According to r2SCAN + SOC, holes in Ba3In2P4 [C2/c] has a Seebeck coefficient at 300 K (doping 1e+18 per cm³) of 442 μV/K, a Seebeck coefficient at 300 K (doping 1e+19 per cm³) of 250 μV/K, a Seebeck coefficient at 300 K (doping 1e+20 per cm³) of 99 μV/K and a Seebeck coefficient at 300 K (doping 1e+21 per cm³) of 37 μV/K.
At the r2SCAN + SOC level, holes in the valence band of MgGe2Se3 [#71] (remark: The undoped crystal's own electrons and holes change the coefficient by 10 μV/K or more up to 10¹⁹ per cm³ at 900 K, and the second set's often at heavier doping and lower temperature too. Those values hang on the gap, and on giving electrons and holes the same relaxation time. r2SCAN usually makes a gap too narrow. HSE06 gives these bands a gap of 0.88 eV) shows a Seebeck coefficient at 300 K (doping 1e+18 per cm³) of 364 μV/K, a Seebeck coefficient at 300 K (doping 1e+19 per cm³) of 177 μV/K and a Seebeck coefficient at 300 K (doping 1e+20 per cm³) of 63 μV/K.
At the r2SCAN + SOC level, conduction electrons in YbZn2As2 [#164] (remark: The undoped crystal's own electrons and holes change the coefficient by 10 μV/K or more up to 10²⁰ per cm³ at 300 K, up to 10²¹ at 600 K and up to 10²¹ at 900 K, and the second set's often at heavier doping and lower temperature too. Those values hang on the overlap, and on giving electrons and holes the same relaxation time. r2SCAN can close a real gap. HSE06 gives these bands a gap of 0.55 eV) shows a Seebeck coefficient at 300 K (doping 1e+18 per cm³) of -50 μV/K, a Seebeck coefficient at 300 K (doping 1e+19 per cm³) of -50 μV/K, a Seebeck coefficient at 300 K (doping 1e+20 per cm³) of -49 μV/K and a Seebeck coefficient at 300 K (doping 1e+21 per cm³) of -36 μV/K.
At the r2SCAN + SOC level, holes in the valence band of delafossite copper scandium oxide [#166] shows a Seebeck coefficient at 300 K (doping 1e+18 per cm³) of 797 μV/K, a Seebeck coefficient at 300 K (doping 1e+19 per cm³) of 598 μV/K, a Seebeck coefficient at 300 K (doping 1e+20 per cm³) of 400 μV/K and a Seebeck coefficient at 300 K (doping 1e+21 per cm³) of 206 μV/K.
At the r2SCAN + SOC level, holes in the valence band of Rb3PtH5 [#127] shows a Seebeck coefficient at 300 K (doping 1e+18 per cm³) of 512 μV/K, a Seebeck coefficient at 300 K (doping 1e+19 per cm³) of 316 μV/K, a Seebeck coefficient at 300 K (doping 1e+20 per cm³) of 138 μV/K and a Seebeck coefficient at 300 K (doping 1e+21 per cm³) of 23 μV/K.
According to HSE06 + SOC, holes in Ba2Pd(AsO4)2 [C2/m] (remark: The holes are so heavy that they may hop rather than move in bands, which the calculation assumes) has a Seebeck coefficient at 300 K (doping 1e+18 per cm³) of 757 μV/K, a Seebeck coefficient at 300 K (doping 1e+19 per cm³) of 559 μV/K, a Seebeck coefficient at 300 K (doping 1e+20 per cm³) of 360 μV/K and a Seebeck coefficient at 300 K (doping 1e+21 per cm³) of 153 μV/K.
According to r2SCAN + SOC, holes in the valence band of Al2GeTe [#122] has a Seebeck coefficient at 300 K (doping 1e+18 per cm³) of 424 μV/K, a Seebeck coefficient at 300 K (doping 1e+19 per cm³) of 250 μV/K, a Seebeck coefficient at 300 K (doping 1e+20 per cm³) of 127 μV/K and a Seebeck coefficient at 300 K (doping 1e+21 per cm³) of 48 μV/K.
At the r2SCAN + SOC level, holes in SnP2Se3S3 [R3] (remark: The undoped crystal's own electrons and holes change the coefficient by 10 μV/K or more up to 10¹⁸ per cm³ at 900 K, and the second set's often at heavier doping and lower temperature too. Those values hang on the gap, and on giving electrons and holes the same relaxation time. r2SCAN usually makes a gap too narrow. HSE06 gives these bands a gap of 1.51 eV) shows a Seebeck coefficient at 300 K (doping 1e+18 per cm³) of 624 μV/K, a Seebeck coefficient at 300 K (doping 1e+19 per cm³) of 426 μV/K, a Seebeck coefficient at 300 K (doping 1e+20 per cm³) of 230 μV/K and a Seebeck coefficient at 300 K (doping 1e+21 per cm³) of 63 μV/K.
According to HSE06 + SOC, conduction electrons in InAl7N8 [#8] has a Seebeck coefficient at 300 K (doping 1e+18 per cm³) of -336 μV/K, a Seebeck coefficient at 300 K (doping 1e+19 per cm³) of -154 μV/K and a Seebeck coefficient at 300 K (doping 1e+20 per cm³) of -42 μV/K.
According to HSE06 + SOC, conduction electrons in ZnSbF7 [#74] has a Seebeck coefficient at 300 K (doping 1e+18 per cm³) of -450 μV/K, a Seebeck coefficient at 300 K (doping 1e+19 per cm³) of -256 μV/K, a Seebeck coefficient at 300 K (doping 1e+20 per cm³) of -94 μV/K and a Seebeck coefficient at 300 K (doping 1e+21 per cm³) of -24 μV/K.
At the r2SCAN + SOC level, holes in the valence band of Bi2Sn4Se7 [#12] (remark: The undoped crystal's own electrons and holes change the coefficient by 10 μV/K or more up to 10²⁰ per cm³ at 300 K, up to 10²⁰ at 600 K and up to 10²¹ at 900 K, and the second set's often at heavier doping and lower temperature too. Those values, of which some even have their sign reversed, hang on the overlap, and on giving electrons and holes the same relaxation time. r2SCAN can close a real gap. HSE06 gives these bands no gap) shows a Seebeck coefficient at 300 K (doping 1e+18 per cm³) of -54 μV/K, a Seebeck coefficient at 300 K (doping 1e+19 per cm³) of -44 μV/K, a Seebeck coefficient at 300 K (doping 1e+20 per cm³) of 53 μV/K and a Seebeck coefficient at 300 K (doping 1e+21 per cm³) of 18 μV/K.
At the r2SCAN + SOC level, holes in CaGaAlSe4 [P4/nbm] shows a Seebeck coefficient at 300 K (doping 1e+18 per cm³) of 591 μV/K, a Seebeck coefficient at 300 K (doping 1e+19 per cm³) of 393 μV/K, a Seebeck coefficient at 300 K (doping 1e+20 per cm³) of 204 μV/K and a Seebeck coefficient at 300 K (doping 1e+21 per cm³) of 59 μV/K.
At the HSE06 + SOC level, conduction electrons in rubidium permanganate [#62] (remark: The electrons are so heavy that they may hop rather than move in bands, which the calculation assumes) shows a Seebeck coefficient at 300 K (doping 1e+18 per cm³) of -725 μV/K, a Seebeck coefficient at 300 K (doping 1e+19 per cm³) of -528 μV/K, a Seebeck coefficient at 300 K (doping 1e+20 per cm³) of -335 μV/K and a Seebeck coefficient at 300 K (doping 1e+21 per cm³) of -169 μV/K.
At the r2SCAN + SOC level, holes in the valence band of Ca3Lu4O9 [#146] (remark: The holes are so heavy that they may hop rather than move in bands, which the calculation assumes) shows a Seebeck coefficient at 300 K (doping 1e+18 per cm³) of 688 μV/K, a Seebeck coefficient at 300 K (doping 1e+19 per cm³) of 490 μV/K, a Seebeck coefficient at 300 K (doping 1e+20 per cm³) of 296 μV/K and a Seebeck coefficient at 300 K (doping 1e+21 per cm³) of 127 μV/K.
According to r2SCAN + SOC, holes in the valence band of Bi3ScO6 [#148] has a Seebeck coefficient at 300 K (doping 1e+18 per cm³) of 642 μV/K, a Seebeck coefficient at 300 K (doping 1e+19 per cm³) of 445 μV/K, a Seebeck coefficient at 300 K (doping 1e+20 per cm³) of 251 μV/K and a Seebeck coefficient at 300 K (doping 1e+21 per cm³) of 83 μV/K.
At the r2SCAN + SOC level, holes in the valence band of BaZnTiSe4 [#125] shows a Seebeck coefficient at 300 K (doping 1e+18 per cm³) of 552 μV/K, a Seebeck coefficient at 300 K (doping 1e+19 per cm³) of 355 μV/K, a Seebeck coefficient at 300 K (doping 1e+20 per cm³) of 170 μV/K and a Seebeck coefficient at 300 K (doping 1e+21 per cm³) of 50 μV/K.
According to r2SCAN + SOC, holes in YCuSnSeS2 [Cmcm] (remark: The undoped crystal's own electrons and holes change the coefficient by 10 μV/K or more up to 10¹⁸ per cm³ at 900 K, and the second set's often at heavier doping and lower temperature too. Those values hang on the gap, and on giving electrons and holes the same relaxation time. r2SCAN usually makes a gap too narrow. HSE06 gives these bands a gap of 1.69 eV) has a Seebeck coefficient at 300 K (doping 1e+18 per cm³) of 638 μV/K, a Seebeck coefficient at 300 K (doping 1e+19 per cm³) of 441 μV/K, a Seebeck coefficient at 300 K (doping 1e+20 per cm³) of 249 μV/K and a Seebeck coefficient at 300 K (doping 1e+21 per cm³) of 70 μV/K.
According to r2SCAN + SOC, electrons in Ba3(BO3)(PO4) [P63mc] has a Seebeck coefficient at 300 K (doping 1e+18 per cm³) of -449 μV/K, a Seebeck coefficient at 300 K (doping 1e+19 per cm³) of -256 μV/K, a Seebeck coefficient at 300 K (doping 1e+20 per cm³) of -91 μV/K and a Seebeck coefficient at 300 K (doping 1e+21 per cm³) of -16 μV/K.
At the HSE06 + SOC level, holes in the valence band of Pd3TlH [#221] shows a Seebeck coefficient at 300 K (doping 1e+18 per cm³) of 8 μV/K, a Seebeck coefficient at 300 K (doping 1e+19 per cm³) of 8 μV/K, a Seebeck coefficient at 300 K (doping 1e+20 per cm³) of 8 μV/K and a Seebeck coefficient at 300 K (doping 1e+21 per cm³) of 8 μV/K.
According to HSE06 + SOC, holes in the valence band of Ca2W3O8 [#8] has a Seebeck coefficient at 300 K (doping 1e+18 per cm³) of 710 μV/K, a Seebeck coefficient at 300 K (doping 1e+19 per cm³) of 512 μV/K, a Seebeck coefficient at 300 K (doping 1e+20 per cm³) of 313 μV/K and a Seebeck coefficient at 300 K (doping 1e+21 per cm³) of 114 μV/K.
According to HSE06 + SOC, holes in the valence band of Ca2HfS4 [#65] has a Seebeck coefficient at 300 K (doping 1e+18 per cm³) of 467 μV/K, a Seebeck coefficient at 300 K (doping 1e+19 per cm³) of 275 μV/K, a Seebeck coefficient at 300 K (doping 1e+20 per cm³) of 130 μV/K and a Seebeck coefficient at 300 K (doping 1e+21 per cm³) of 83 μV/K.
According to r2SCAN + SOC, holes in the valence band of CuCdAlTe3 [#8] (remark: The undoped crystal's own electrons and holes change the coefficient by 10 μV/K or more up to 10¹⁸ per cm³ at 900 K, and the second set's often at heavier doping and lower temperature too. Those values hang on the gap, and on giving electrons and holes the same relaxation time. r2SCAN usually makes a gap too narrow. HSE06 gives these bands a gap of 1.36 eV) has a Seebeck coefficient at 300 K (doping 1e+18 per cm³) of 426 μV/K, a Seebeck coefficient at 300 K (doping 1e+19 per cm³) of 241 μV/K, a Seebeck coefficient at 300 K (doping 1e+20 per cm³) of 110 μV/K and a Seebeck coefficient at 300 K (doping 1e+21 per cm³) of 29 μV/K.
According to HSE06 + SOC, holes in cubic perovskite RbHgF3 [Pm-3m] has a Seebeck coefficient at 300 K (doping 1e+18 per cm³) of 675 μV/K, a Seebeck coefficient at 300 K (doping 1e+19 per cm³) of 477 μV/K, a Seebeck coefficient at 300 K (doping 1e+20 per cm³) of 278 μV/K and a Seebeck coefficient at 300 K (doping 1e+21 per cm³) of 87 μV/K.
At the r2SCAN + SOC level, conduction electrons in rock-salt lanthanum phosphide [#225] (remark: The undoped crystal's own electrons and holes change the coefficient by 10 μV/K or more up to 10¹⁹ per cm³ at 300 K, up to 10¹⁹ at 600 K and up to 10²⁰ at 900 K, and the second set's often at heavier doping and lower temperature too. Those values hang on the gap, and on giving electrons and holes the same relaxation time. r2SCAN usually makes a gap too narrow. HSE06 gives these bands a gap of 0.07 eV) shows a Seebeck coefficient at 300 K (doping 1e+18 per cm³) of -130 μV/K, a Seebeck coefficient at 300 K (doping 1e+19 per cm³) of -172 μV/K, a Seebeck coefficient at 300 K (doping 1e+20 per cm³) of -70 μV/K and a Seebeck coefficient at 300 K (doping 1e+21 per cm³) of -22 μV/K.
At the r2SCAN + SOC level, holes in the valence band of LaScTeO6 [#163] shows a Seebeck coefficient at 300 K (doping 1e+18 per cm³) of 711 μV/K, a Seebeck coefficient at 300 K (doping 1e+19 per cm³) of 513 μV/K, a Seebeck coefficient at 300 K (doping 1e+20 per cm³) of 316 μV/K and a Seebeck coefficient at 300 K (doping 1e+21 per cm³) of 135 μV/K.
At the HSE06 + SOC level, electrons in CsAlF4·2H2O [C2/c] shows a Seebeck coefficient at 300 K (doping 1e+18 per cm³) of -405 μV/K, a Seebeck coefficient at 300 K (doping 1e+19 per cm³) of -214 μV/K and a Seebeck coefficient at 300 K (doping 1e+20 per cm³) of -69 μV/K.
According to HSE06 + SOC, holes in the valence band of CaCu2O2 [#141] has a Seebeck coefficient at 300 K (doping 1e+18 per cm³) of 657 μV/K, a Seebeck coefficient at 300 K (doping 1e+19 per cm³) of 459 μV/K, a Seebeck coefficient at 300 K (doping 1e+20 per cm³) of 268 μV/K and a Seebeck coefficient at 300 K (doping 1e+21 per cm³) of 117 μV/K.
At the r2SCAN + SOC level, conduction electrons in C16H24AgKN4O12 [#87] (remark: The electrons are so heavy that they may hop rather than move in bands, which the calculation assumes) shows a Seebeck coefficient at 300 K (doping 1e+18 per cm³) of -707 μV/K, a Seebeck coefficient at 300 K (doping 1e+19 per cm³) of -508 μV/K, a Seebeck coefficient at 300 K (doping 1e+20 per cm³) of -307 μV/K and a Seebeck coefficient at 300 K (doping 1e+21 per cm³) of -85 μV/K.
At the HSE06 + SOC level, conduction electrons in lithium oxalate [#14] shows a Seebeck coefficient at 300 K (doping 1e+18 per cm³) of -709 μV/K, a Seebeck coefficient at 300 K (doping 1e+19 per cm³) of -511 μV/K, a Seebeck coefficient at 300 K (doping 1e+20 per cm³) of -312 μV/K and a Seebeck coefficient at 300 K (doping 1e+21 per cm³) of -119 μV/K.
At the r2SCAN + SOC level, holes in the valence band of Ru2HfSi [#225] (remark: The undoped crystal's own electrons and holes change the coefficient by 10 μV/K or more up to 10¹⁹ per cm³ at 600 K and up to 10¹⁹ at 900 K, and the second set's often at heavier doping and lower temperature too. Those values hang on the gap, and on giving electrons and holes the same relaxation time. HSE06 gives these bands a gap of 0.80 eV) shows a Seebeck coefficient at 300 K (doping 1e+18 per cm³) of 327 μV/K, a Seebeck coefficient at 300 K (doping 1e+19 per cm³) of 158 μV/K and a Seebeck coefficient at 300 K (doping 1e+20 per cm³) of 57 μV/K.
According to HSE06 + SOC, holes in Sc2O2Te [I4/mmm] has a Seebeck coefficient at 300 K (doping 1e+18 per cm³) of 598 μV/K, a Seebeck coefficient at 300 K (doping 1e+19 per cm³) of 400 μV/K, a Seebeck coefficient at 300 K (doping 1e+20 per cm³) of 203 μV/K and a Seebeck coefficient at 300 K (doping 1e+21 per cm³) of 42 μV/K.
At the HSE06 + SOC level, conduction electrons in hafnium titanate [#2] (remark: The electrons are so heavy that they may hop rather than move in bands, which the calculation assumes) shows a Seebeck coefficient at 300 K (doping 1e+18 per cm³) of -747 μV/K, a Seebeck coefficient at 300 K (doping 1e+19 per cm³) of -549 μV/K, a Seebeck coefficient at 300 K (doping 1e+20 per cm³) of -352 μV/K and a Seebeck coefficient at 300 K (doping 1e+21 per cm³) of -167 μV/K.